Q: What does r²SCAN+rVV10 give for triclinic In4Sn3O12(001) on a rhombohedral Al2O3(0001) substrate?
A: The work of separation (WoS) is 1.86 J/m2, the minimum interfacial distance is 1.77 Å and the interface dipole Δ is 0.421 eV.

Q: What does r²SCAN+rVV10 give for cubic BeS(110) on a cubic MgAl2O4(110) substrate?
A: The work of separation (WoS) is 1.37 J/m2, the minimum interfacial distance is 1.57 Å and the interface dipole Δ is 1.02 eV.

Task: estimate the r²SCAN+rVV10 result for cubic CaSe(100) on a cubic AlSb(110) substrate.
Answer: work of separation (WoS) 0.517 J/m2, minimum interfacial distance 2.53 Å and interface dipole Δ -1.22 eV

Q: What does r²SCAN+rVV10 give for face-centered cubic Ag(100) on an orthorhombic TlF3(010) substrate (remark: this method failed a lab check: work of separation)?
A: The work of separation (WoS) is 1.56 J/m2.

Task: estimate the r²SCAN+rVV10 result for cubic CdS(110) on a post-perovskite CaPtO3(110) substrate.
Answer: work of separation (WoS) 1.12 J/m2, minimum interfacial distance 2.13 Å and interface dipole Δ -0.427 eV

Task: estimate the r²SCAN+rVV10 result for P42/mnm IrO2(100) on Pm-3n Nb3Au(110).
Answer: work of separation (WoS) 5.87 J/m2, minimum interfacial distance 1.96 Å and CPD 1.60 eV

Task: estimate the r²SCAN+rVV10 result for orthorhombic NaAlF4(010) on a monoclinic ScNbO4(110) substrate.
Answer: work of separation (WoS) 1.16 J/m2, minimum interfacial distance 2.25 Å and interface dipole Δ -0.991 eV

Q: What does r²SCAN+rVV10 give for a Ta(110)/Sr-terminated SrZrO3(101) stack (remark: this method failed a lab check: a work of adhesion's change between two substrates)?
A: The interfacial cleavage energy is 1.43 J/m2, the work of adhesion (limited to the metal's work of cohesion) is 1.43 J/m2 and the Young contact angle θY is 120 °.

Task: estimate the r²SCAN+rVV10 result for tetragonal LaOBr(001) on an orthorhombic Sb2Se3(100) substrate.
Answer: work of separation (WoS) 0.165 J/m2, minimum interfacial distance 3.42 Å and interface dipole Δ 0.0470 eV

Q: What does r²SCAN+rVV10 give for NaCl-type ErAs(100) on a cubic NaBr(100) substrate (remark: this method failed a lab check: work of separation)?
A: The work of separation (WoS) is 0.849 J/m2.

Task: estimate the r²SCAN+rVV10 result for InSe(0001) (P-6m2) on a high-temperature hexagonal BaAl2O4(0001) substrate.
Answer: work of separation (WoS) 0.335 J/m2, minimum interfacial distance 2.89 Å and interface dipole Δ -0.421 eV

Q: What does r²SCAN+rVV10 give for hexagonal MoSe2(0001) on a rhombohedral CrCl3(0001) substrate?
A: The work of separation (WoS) is 0.280 J/m2, the minimum interfacial distance is 3.72 Å and the interface dipole Δ is -0.00876 eV.

Q: What does r²SCAN+rVV10 give for Fm-3m BaF2(110) on P63/mmc GaS(0001)?
A: The work of separation (WoS) is 0.216 J/m2, the minimum interfacial distance is 3.35 Å and the interface dipole Δ is -0.136 eV.

Task: estimate the r²SCAN+rVV10 result for cubic SrF2(111) on a cubic InP(111)B substrate, lattice match 2.
Answer: work of separation (WoS) 0.314 J/m2, minimum interfacial distance 3.26 Å and interface dipole Δ -0.270 eV

Task: estimate the r²SCAN+rVV10 result for rhombohedral RbLuO2(0001) on a rhombohedral RbTmS2(0001) substrate, lattice match 2.
Answer: work of separation (WoS) 1.08 J/m2, minimum interfacial distance 2.65 Å and interface dipole Δ -0.217 eV

Q: What does r²SCAN+rVV10 give for cubic SrTiO3(100) on a cubic RuS2(100) substrate?
A: The work of separation (WoS) is 1.01 J/m2, the minimum interfacial distance is 2.58 Å and the interface dipole Δ is 0.584 eV.